Simulation summary

formula	symmetry	method	R(450 nm) [%]	R(550 nm) [%]	R(633 nm) [%]	R(650 nm) [%]
Ca₃Rh₄Sb₄	Immm	r2SCAN	44	45	44	45